DFT results

1. melt-quenched amorphous InGaZnO4 (quench rate 270 K/ps), In atom (neighbours O at 2.04, 2.09, 2.12 and 2.20 Å; nearest metal Ga at 3.26 Å; 2.16 Å from the defect) with the most spin in its sphere at an O vacancy (charge +1; the missing O was bonded to 2 In and 2 Zn; nearest metals Zn at 1.9 Å, In at 2.2 Å, In at 2.3 Å, Zn at 2.5 Å and Zn at 3.2 Å): HSE06 on r2SCAN geometries (remark: not checked against measurements; a learned potential made the glass; this method's Ga and In couplings were 30 to 70% too small in two measured radicals; the isotropic part lacks core polarization; this form is never the stable one in HSE06) isotropic ¹¹⁵In hyperfine coupling 1656 MHz, principal ¹¹⁵In hyperfine value (smallest in size) 1616 MHz, principal ¹¹⁵In hyperfine value (middle in size) 1619 MHz, principal ¹¹⁵In hyperfine value (largest in size) 1733 MHz